HfBr2F (space group C2/m) by r²SCAN+rVV10 → net spin moment 0.00 μB/atom
orthorhombic Rb2Tl5Br7 (space group Immm) by r²SCAN+rVV10 → net spin moment 0.00 μB/atom
orthorhombic Rb3VO4 (space group Pmn21) by r2SCAN meta-GGA → net spin moment 0.00 μB/atom
tetragonal Na2HgGeTe4 (space group I-42m) by HSEsol → net spin moment 0.00 μB/atom
tetragonal CaSiN2 (space group I-42d) by r2SCAN meta-GGA → net spin moment 0.00 μB/atom
monoclinic Y3O3ICl2 (space group C2/m) by r²SCAN+rVV10 → net spin moment 0.00 μB/atom
trigonal LiThAgP2 (space group P3m1) by r²SCAN+rVV10 → net spin moment 0.00 μB/atom
tetragonal PtPb2 (space group I4/mcm) by DFT (PBE) → net spin moment 0.00 μB/atom
cubic LiScPdSn (space group F-43m) by DFT (PBE) → net spin moment 0.00 μB/atom
Ba4Bi2Cu2O9 (space group Pmmm) by r2SCAN meta-GGA (remark: the magnetic order is undecided) → net spin moment 0.00 μB/atom
NbB12 (space group Fm-3m) by DFT (PBE) → net spin moment 0.00 μB/atom
Lu2BeO4 (space group Pnma) by r2SCAN meta-GGA → net spin moment 0.00 μB/atom
tetragonal PaCo2Si2 (space group I4/mmm) by r2SCAN meta-GGA → net spin moment 0.23 μB/atom
rhombohedral Li2Y2Co15 (space group R-3m) by r2SCAN meta-GGA → net spin moment 1.30 μB/atom
RbCu2Sb2 (space group I4/mmm) by r²SCAN+rVV10 → net spin moment 0.00 μB/atom
orthorhombic Mn2NiBe (space group Pmma) by r²SCAN+rVV10 → net spin moment 0.00 μB/atom
Pr2FeIrO6 (space group P21/c) by r2SCAN meta-GGA (remark: 4f moments left out) → net spin moment 0.00 μB/atom
ZrTl (space group I4/mcm) by r2SCAN meta-GGA → net spin moment 0.00 μB/atom
sphalerite ZnSe by r²SCANh → net spin moment 0.00 μB/atom
tetragonal KCuGaF6 (space group P4mm) by r2SCAN meta-GGA → net spin moment 0.00 μB/atom
monoclinic KLaZr2S6 (space group C2/m) by r2SCAN meta-GGA → net spin moment 0.00 μB/atom
triclinic AuTeCl7 (space group P-1) by r²SCAN+D4 → net spin moment 0.00 μB/atom
rhombohedral TlZn3PTe3 (space group R3m) by r²SCAN+rVV10 → net spin moment 0.00 μB/atom
CaPtF6 (space group R-3m) by HSE06 hybrid DFT → net spin moment 0.00 μB/atom
orthorhombic Fe2B3O7(OH) (space group Fmm2) by r²SCAN+U → net spin moment 0.00 μB/atom
monoclinic LiAl(CO3)2 (space group C2/c) by HSE06 hybrid DFT → net spin moment 0.00 μB/atom
LiBeP (space group F-43m) by HSE06 hybrid DFT → net spin moment 0.00 μB/atom
Lu2S3 (space group Pnma) by r2SCAN meta-GGA → net spin moment 0.00 μB/atom
monoclinic BiReO5 (space group P21) by r²SCAN+rVV10 → net spin moment 0.00 μB/atom
Y2CuTiO6 (space group P-6m2) by r²SCAN+U (remark: the magnetic order is undecided) → net spin moment 0.12 μB/atom
Hg3Te2Br2 (space group I213) by r²SCAN+D3 → net spin moment 0.00 μB/atom
antiperovskite Sr3GeO (space group Pnma) by DFT (PBE) → net spin moment 0.00 μB/atom